First-principles data

Compound & Space group & Functional & Result \\
\hline
Hf$_2$AlN MAX phase & - & r²SCAN & Hf 5d projected DOS at the Fermi level (states/eV per Hf atom) 0.49; Al 3p projected DOS at the Fermi level (states/eV per Al atom) 0.15; N 2p projected DOS at the Fermi level (states/eV per N atom) 0.057 \\
Sb$_4$Se$_3$ & R$\bar{3}$m & r2SCAN+rVV10 & Sb 5s projected DOS at the Fermi level (states/eV per Sb atom) 0.002; Sb 5p projected DOS at the Fermi level (states/eV per Sb atom) 0.024; Se 4p projected DOS at the Fermi level (states/eV per Se atom) 0.010 \\